DFT results

monoclinic Br2 I4 K2 Nb1 (C2/m) by r2SCAN -> mean interatomic distance between potassium and its 10 nearest neighbouring atoms 3.810 Å